Computed values

ZnMn2CrO6 (R3), +0.75% biaxial strain in the (0001) plane; DFT (PBEsol); cell volume per atom: 9.6 A^3/atom